Simulation summary

Calculations on the reactant complex of the gas-phase reaction Si(CH3)3(NHSi(CH3)3) + Si(NH2)(OSiH3)3 → Si(CH3)3(NH2) + Si(CH3)3(NHSi(OSiH3)3) (singlet; second reactant: a molecular model of an amino group on oxide; surface modeled: silicon oxynitride) with ωB97M-V//ωB97X-D3(BJ) (remark: not checked against measurements) yield an enthalpy at 298 K relative to the separated reactants of -31.4 kJ/mol.
With PW6B95-D3(BJ)//ωB97X-D3(BJ), we obtain for a ligand-transfer intermediate in the gas-phase reaction Ta(CH3O)5 + AlCl3 → Ta(CH3O)4Cl + Al(CH3O)Cl2 (in the singlet state, with the new bonds and those yet to be cleaved) (remark: not checked against measurements) an enthalpy at 298 K relative to the separated reactants of -212.6 kJ/mol.
With PBE0-D3(BJ)//ωB97X-D3(BJ), we obtain for the product complex of the gas-phase ligand exchange Ir(hfac)(CO)2 + Al(CH3)3 → Ir(CH3)(CO)2 + Al(hfac)(CH3)2 (singlet; hfac: hexafluoroacetylacetonate) (remark: not checked against measurements) an enthalpy at 298 K relative to the separated reactants of -189.7 kJ/mol.
Calculations on the reactant complex of the gas-phase ligand exchange Ir(hfac)(CO)2 + AlCl3 → IrCl(CO)2 + Al(hfac)Cl2 (singlet; hfac: hexafluoroacetylacetonate) with PW6B95-D3(BJ)//ωB97X-D3(BJ) (remark: not checked against measurements) yield an enthalpy at 298 K relative to the separated reactants of -57.3 kJ/mol.